Calculated properties

Crystal, Space group, Case, Method, Remark, Energy of formation [eV]
Bi7Pt4Sb, R3, "neutral Pt-on-Bi antisite defect (site 3 of 3), relative to the pure elements, supercell of 24 atoms", DFT-PBEsol, -, 1.66
spinel MnO4Rh2, -, "neutral Rh vacancy, relative to the pure elements, supercell of 28 atoms", DFT-PBEsol, -, 0.23
Al3Sc2Ta2, Cmmm, "neutral Al-on-Sc antisite defect, relative to the pure elements, supercell of 28 atoms", DFT-PBEsol, -, 0.71
NbW2Mo2, I4mm, "neutral Nb vacancy, 25-atom cell, from the pure elements", MACE-MPA-0 (machine-learned potential), -, 4.15
ordered Zr0.5Ti0.5N, C2/m, "neutral Ti vacancy (site 1 of 2), relative to the pure elements, supercell of 24 atoms", DFT-PBE, doubtful: it includes the strain energy of another functional's geometry, 2.41
CTa, I4/mmm, "neutral Ta vacancy, in-plane strain: -1.6% biaxial, plane: (001), cell size: 32 atoms, μ_C at the C-rich limit", DFT-PBE, -, 2.51
C2SiTi, P63mc, "neutral Si-on-C antisite defect (next to 3 Si and 1 Ti), relative to the pure elements, supercell of 32 atoms", PET-MAD-S 1.6 (machine-learned potential), -, 2.71
BN, P-6m2, "neutral N vacancy (site 1 of 2), B-rich case, periodic cell with 48 atoms", DFT (LDA), doubtful: it includes the strain energy of another functional's geometry, 5.26
TaPt3S2Se6, Pm, "neutral Pt vacancy (next to 2 S and 4 Se), 36-atom cell, from the pure elements", PET-MAD-S 1.6 (machine-learned potential), doubtful: it includes the strain energy of another functional's geometry, 3.65
Bi2Se3, Pnma, "neutral Se vacancy (site 2 of 3), Bi-rich case, periodic cell with 40 atoms", PBE+D3(BJ), -, 1.07
NbP, I41md, "neutral Nb vacancy, P-rich case, periodic cell with 36 atoms", DFT-PBEsol, doubtful, 2.61
Pt, -, "neutral interstitial H atom, relative to the pure elements, supercell of 27 atoms", DFT-PBE, -, 0.63
Mo2NbS3Se3, P3m1, "neutral S vacancy (site 1 of 3), relative to the pure elements, supercell of 36 atoms", PET-OMAD-S (machine-learned potential), doubtful: it includes the strain energy of another functional's geometry, 2.79
GePtRuSi, P21, "neutral Ru vacancy, relative to the pure elements, supercell of 32 atoms", AM05, doubtful: it includes the strain energy of another functional's geometry, 1.38
Cd2Zn3S4Se, R3m, "neutral Zn vacancy (next to 4 S), 40-atom cell, from the pure elements", DFT-PBE, -, 3.88
W2C, Pbcn, "neutral C interstitial, 24-atom cell, W-rich", DFT-PBEsol, -, 1.84